According to r2SCAN+U, beta-U₃O₈ has a total magnetic moment per atom of 0.00 Bohr magnetons per atom.
At the r2SCAN level, BaHgO₂ in P-31m, #162 shows a theoretical density of 7.16 g/cm3, an energy relative to the most stable decomposition products of 61 meV per atom and a cohesive energy of the solid of 3.76 eV atom⁻¹.
According to r2SCAN, Li₄Zn₂Si₃ in I-4, #82 has a formation energy per atom of -0.24 eV atom⁻¹.
At the HSE06 level, BiHgO₂I in P2₁/m, #11 shows a theoretical VBM–CBM gap of 2.83 eV.
According to a learned potential, which relaxed it where DFT didn't, Cs7Au3Sn8 in P-1 has a V (MLIP-relaxed) of 44.67 Å³/atom, a ML-potential formation energy at its own relaxed geometry of -0.277 eV atom⁻¹ and a MLIP E_hull (MLIP-relaxed structure) of 84 meV per atom.
According to r2SCAN, KScBr₄ in Pmmn, #59 has a theoretical density of 3.31 g/cm3, an energy relative to the most stable decomposition products of 175 meV per atom and a cohesive energy of the solid of 3.51 eV atom⁻¹.
At the a learned potential, on a structure that the potential relaxed and DFT didn't level, NaBiMn₂O₆ in R-3, #148 shows a MLIP-relaxed volume (no DFT relaxation) of 12.69 Å³/atom, a MLIP formation energy (MLIP-relaxed structure, no DFT relaxation) of -1.707 eV atom⁻¹ and a ML-potential decomposition energy (negative if stable, structure relaxed by the potential and not by DFT) of 45 meV per atom.
According to r2SCAN+rVV10, Cs2AgAuCl6 in I4cm has a total magnetic moment per atom of 0.00 Bohr magnetons per atom.
According to r2SCAN, Na₃CoO₄ in I-42m, #121 has a theoretical density of 2.95 g/cm3 and a cohesive energy of the solid of 3.78 eV atom⁻¹.
According to HSE06, KHgScTe₃ in R3m, #160 has a theoretical minimum direct energy gap of 1.53 eV.
At the r2SCANh level, Ba₂ZnS₃ in Pnma, #62 shows a total magnetic moment per atom of 0.00 Bohr magnetons per atom.
At the r2SCAN level, Fe₃Sb in P6₃/mmc, #194 shows a theoretical density of 8.36 g/cm3, a cohesive energy of the solid of 4.06 eV atom⁻¹ and a DOS(E_F) of 0.461 per eV per atom.